First-principles data

perovskite (SrZrO$_3$)_8 cell with 1 H inserted interstitially and Sc occupying 1 of the Zr positions, most favorable arrangement found, cell and ions relaxed, space group P1, pseudo-cubic axes with a ≤ b ≤ c, monodomain fixed-strain response at 0 K
functional: DFT-LDA
remark: the same calculation in r2SCAN+rVV10 missed its lab check; the cell is polar, so this may be a frozen ferroelectric's response
avg. static dielectric constant κ: 30.4
ε$_s$ along a: 27.5
static ε$_r$ along b: 29.7
static permittivity ε$_c$: 33.9

amorphous In-Ga oxide (In:Ga = 1:2), Ga atom (bonded to 5 O at 1.86 to 1.96 Å), defect-free, quenched sample 8
functional: LAK on r2SCAN geometries
remark: such values missed their lab check; a learned potential made the glass
⁷¹Ga quadrupole coupling constant (C_Q): 16.8 MHz

free-standing (111) slab of polar orthorhombic (Pca21) HfO$_2$ with 6 cation layers, polar axis c, 1 OH⁻ on the positive face and 1 H⁺ on the negative face, with 2 Al for Hf and 1 O vacancy per 45 Å² cell, dopants in the outermost cation layer at the negative face
functional: PBEsol on r2SCAN+rVV10 geometries
remark: the same calculation in r2SCAN+rVV10 missed its lab check; includes a lasting rearrangement of the host; the doped film is only metastable with the dopants in the middle
Al segregation energy with respect to the middle of the slab (negative values favor segregation): -0.672 eV per Al

wurtzite aluminium nitride, Sc-Hf pair (ScAl–HfAl), -1 charge state, spin-1, near-Cs symmetry
functional: r2SCAN on HSE06 geometries
total net spin on aluminum atoms: 0.32 electrons
total net spin on hafnium atoms: 0.65 electrons
total net spin on nitrogen atoms: 0.48 electrons
total net spin on scandium atoms: 0.55 electrons

elementary step Ni(CO)$_4$* → Ni(CO)$_3$* + CO* over the Al/Ni termination of NiAl(110) after deposition of 12.8 Al atoms per nm², surface cell area 0.94 nm²
functional: harmonic transition-state theory on optB88-vdW//rev-vdW-DF2
remark: the same calculation in rev-vdW-DF2 missed its lab check on clean surfaces' barriers; the surface itself rearranges; the saddle has no imaginary mode on a rigid slab
base-10 logarithm of the per-site reverse rate constant in s⁻¹ at 300 °C and unit coverages: 5.2

reactant complex of the gas-phase abstraction Cu(P(CH3)3)Cp + O → Cu(P(CH2)(CH3)2)Cp + OH, triplet electronic state
functional: ωB97X-D3(BJ)
entropy minus the summed entropies of the isolated reactants, all at 1 bar and 298 K: -109.0 J/(mol K)
r_Cu–O (extra reactant–reactant bond): 1.85 Å
order of the additional copper-oxygen bond between the two reacting species from Mayer analysis: 0.87
Hirshfeld group charge Q of the atoms originating from the first reactant: 0.42 e
total spin population on the atoms of the first reactant: 0.91

HCOOH(ads) → CHOH(ads) + O(ads) on Ru(10$\bar{1}$5) at a CO precoverage of 8.9 nm⁻², surface cell area 1.35 nm²
functional: RPBE//rev-vdW-DF2
remark: the layer rearranges into a higher form than its reference, and a lower one may exist; the barrier may be too high, as the path starts above the reactants' lowest state; the search may have missed a lower arrangement of the layer
reverse activation barrier from the separately adsorbed products: 0.97 eV

Ti-O bond breaking by HF$_2$⁻(aq) in TiO$_2$ modeled as a TiF$_3$-OTi(OH)$_3$ cluster, +3 explicit H₂O, c(etchant) = 1 mol/L, metal first coordinates the entering group, alternative to the most favorable path found
functional: ωB97M-V/SMD//B3LYP-D4
remark: this method missed its lab check; the metal has fewer neighbors than in many solids, so may react far more easily than its film; the metal may hold too few waters; ωB97M-V's barriers on metals are below measured ones; forms with a further bridge, which can be much lower, were left out
Δ‡G at 25 °C (greatest increase from the reactants or any preceding local minimum): 74.8 kJ/mol

amorphous Ga-Zn-O with Ga:Zn = 2:1, Zn atom (bonded to 5 O; to 4 O without the defect; 3.92 Å from the defect) at an O vacancy with one H 2.0 Å away (charge -1; as H on metal; the missing O was bonded to 2 Ga and 2 Zn; the metals nearest to the vacant site are Ga at 1.5 Å, Zn at 1.6 Å, Ga at 2.0 Å, Zn at 2.7 Å and Zn at 2.8 Å)
functional: LAK on r2SCAN geometries
remark: such values missed their lab check; a learned potential made the glass; metals trap two of the electrons
⁶⁷Zn quadrupolar coupling constant C_Q: 25.8 MHz

gaseous SnHI3, name: hydridotriiodotin
functional: binary-encounter-Bethe (BEB) theory on G0W0 levels//ωB97X-D3(BJ)
remark: not checked against measurements
10 eV total electron ionisation (EI) cross-section: 0.0416 Å²
12 eV total electron ionisation (EI) cross-section: 2.27 Å²
15 eV total electron ionisation (EI) cross-section: 6.57 Å²
20 eV total electron ionisation (EI) cross-section: 12.0 Å²
30 eV total electron ionisation (EI) cross-section: 18.0 Å²
50 eV total electron ionisation (EI) cross-section: 20.9 Å²

amorphous indium gallium zinc oxide with an atomic ratio of In:Ga:Zn = 2:3:1, Ga atom (with a share of the trapped electrons; neighbours O at 1.87, 1.90 and 1.94 Å; nearest metal Ga at 2.44 Å; 1.76 Å from the defect) at an O vacancy (charge 0; the missing O was bonded to 1 In and 2 Ga; nearest metals Ga at 1.7 Å, Ga at 1.8 Å, In at 2.6 Å, In at 3.2 Å and Zn at 3.5 Å)
functional: r2SCAN meta-GGA
remark: not checked against measurements; a learned potential made the glass; with the core hole its sign may differ
initial-state contribution to the Ga 1s binding energy shift from the average over Ga atoms in the defect-free film: 0.02 eV
Ga 1s BE shift (initial state only, same atom, defective minus pristine): 0.03 eV

polar orthorhombic Hf$_{0.5}$Zr$_{0.5}$O$_2$ (space group 29) with cation-site Zn at 3.12% and compensating O vacancies on 1.56% of the O sublattice, -2% biaxially strained (111) film, disorder represented by a single Zr$_{16}$Hf$_{15}$ZnO$_{63}$ SQS, concerted polarization flip along the tetragonal pathway
functional: r2SCAN+rVV10
remark: this method missed its lab check; the tetragonal structure is distorted; real films switch at far lower fields
intrinsic coercive field for forward switching, from the steepest slope of the energy path: 12.8 MV/cm
intrinsic coercive field from the maximum slope of the switching path, backward: 8.5 MV/cm

low-k organosilicate glass (SiCOH) with a 1:1 CH3:Si ratio (Si$_{22}$C$_{22}$O$_{33}$H$_{66}$ supercell), one Kr atom, one amorphous cell, at the diffusion path's bottleneck, nearest atom 1.68 Å from its center in the gas-free matrix, minimum penetrant–matrix distance Kr–H 2.78 Å
functional: r2SCAN on r2SCAN+rVV10 geometries
remark: not checked against measurements; the glass is a bond-switching model; what the saddle joins is unconfirmed; the top is approximate, as no saddle converged
E$_a$ for permeation (highest transition state on the easiest route through the glass vs. the free gas): 0.58 eV
E$_{TS}$ − E$_{min}$ for diffusion (TS: highest point of the easiest path through the glass, min: lowest-energy site): 0.62 eV

amorphous Ga$_2$O$_3$ (a-Ga$_2$O$_3$), 108 O atoms, defect-free quenched configuration #8
functional: LAK on r2SCAN geometries
remark: such values missed their lab check; a learned potential made the glass
mean absolute C_Q(¹⁷O) (all sites): 4.82 MHz
mean oxygen-17 quadrupolar coupling magnitude C_Q for the 102 atoms with 3 metal nearest neighbours: 4.91 MHz
mean oxygen-17 quadrupolar coupling magnitude C_Q for the 5 atoms with 4 metal nearest neighbours: 2.82 MHz

rhombohedral lanthanum aluminum oxide (R$\bar{3}$c), vacant Al site (VAl), total magnetic moment 1 μB for q = 0 and 0 μB for q = -1
functional: DD-r2SCAN
remark: the same atoms are lower as another defect; one charge is never the lowest (negative U)
acceptor ionization energy (0/1-): 1.60 eV
E$_{CBM}$ - E(0/1-): 4.65 eV

pristine W(110) slab, band of the umbrella of CH3 bonded to C (the higher in wavenumber of 2 such; one mode per cell) at the reacting site after the step Ru(dmbd)(CO)3 → Ru(dmbd)(CO)2* + CO* (dmbd = 2,3-dimethylbutadiene), cell area 1.1 nm²
functional: r2SCAN+rVV10
remark: the product may have lower forms
relative contribution of the named vibration to the band: 75 %

hexagonal ZnO (zinc(II) oxide) (P6$_3$mc), hexagonal wurtzite, stretched by the same strain along both axes in (10$\bar{1}$0), thickness unconstrained
functional: r2SCAN meta-GGA
length of the most stretched Zn–O bond at 10% biaxial strain: 2.094 Å
length of the most stretched Zn–O bond at 12% biaxial strain: 2.137 Å

reaction CHCHCCHCH* + O* → CHCHCCHC* + OH* on the Rh(100) surface
functional: harmonic transition-state theory on RPBE//rev-vdW-DF2
log10 of the forward rate constant in s⁻¹ at 200 °C, per site at unit coverages: 5.0
log10 of the forward rate constant in s⁻¹ at 300 °C, per site at unit coverages: 6.3
log10 of the forward rate constant in s⁻¹ at 400 °C, per site at unit coverages: 7.2
base-10 logarithm of the per-site reverse rate constant in s⁻¹ at 300 °C and unit coverages: 8.6

polar orthorhombic hafnium dioxide (Pca2$_1$), Ta-Sr pair (TaHf–SrHf), ground-state structure at each charge state q
functional: DD-r2SCAN
remark: not checked against measurements
E(1-/2-) - E$_{VBM}$: 5.36 eV
pressure coefficient of the energy separation from the VBM up to the (-1/-2) level: 18 meV/GPa
pressure coefficient of the (-1/-2) transition level relative to the conduction band, as depth below the CBM: -7 meV/GPa

zinc blende gallium(III) arsenide, Si-O pair (SiGa–OAs), charge -1, spin 1/2, about Cs symmetry, nucleus: Ga with 4 As at 2.44 to 2.46 Å, 4.37 Å from the atom with the most spin, mean of 2 alike
functional: HSE06 hybrid DFT
remark: this charge is never the stable one; the isotropic part lacks core polarization
⁶⁹Ga principal hyperfine coupling constant (smallest in magnitude): 77.2 MHz
gallium-69 hyperfine parameter along the principal axis of second-strongest coupling: 78.4 MHz
⁶⁹Ga principal hyperfine coupling constant (largest in magnitude): 85.2 MHz

Si$_{0.5}$Ge$_{0.5}$(100) passivated with OH on the Si end and H on the Ge end of every dimer, switching sides from one dimer to the next in the row, F atom (bonded to Si of the surface; F-surface Si 1.61 Å; one of 2 alike) of reacted ClF3 (split into Cl (on Si) and 3 × F (on Si)), surface coverage 0.82 nm⁻²
functional: r2SCAN+rVV10
remark: one random arrangement of the alloy; other products may be lower
vertical distance above the highest heavy atom of the adsorbate-free surface: -1.4 Å

diamond cubic elemental silicon, S-Ge pair (SSi–GeSi), charge +1, spin 1/2, about C3v symmetry, nucleus: Si with 1 S at 2.34 Å and 3 Si at 2.34 to 2.37 Å, 4.19 Å from the atom with the most spin, mean of 3 alike
functional: HSE06 hybrid DFT
net unpaired spin inside the atomic Voronoi polyhedron: 0.039 electrons
l = 1 component of the spin population in the atom's PAW sphere: 0.012 electrons
atomic d spin population ρ$_d$ (PAW sphere): 0.001 electrons

interstitial Cl in amorphous In-Ga-Zn oxide (In:Ga:Zn = 1:2:1), at a site where it rests at charge -1 as a chloride ion, with Cl bonded to In at 2.56 Å, In at 2.68 Å, Fermi level at the conduction band minimum, against ½Cl2
functional: DD-PBE0
remark: a learned potential made the glass; not checked against measurements; one site in one model
formation energy in charge state -1: -1.77 eV

gaseous AlH2(iPr), name: dihydrido(isopropyl)aluminium
functional: binary-encounter-Bethe (BEB) theory on G0W0 levels//ωB97X-D3(BJ)
remark: not checked against measurements
electron-impact ionisation rate coefficient for Maxwellian electrons at kT = 2 eV: 3.3e-16 m³/s
electron-impact ionisation rate coefficient for Maxwellian electrons at kT = 3 eV: 2.8e-15 m³/s
electron-impact ionisation rate coefficient for Maxwellian electrons at kT = 5 eV: 1.9e-14 m³/s
electron-impact ionisation rate coefficient for Maxwellian electrons at kT = 10 eV: 9.8e-14 m³/s